Computed values

tetragonal Ga2 In1 Sb3(100) slab (No. 119), film thickness 8.7 Å by DFT-LDA → electron affinity (EA) 4.24 eV
trigonal As1 Ga3 P1 Sb1(11-20) slab (No. 156), film thickness 4.1 Å by PBEsol+D3 → electron affinity (EA) 3.58 eV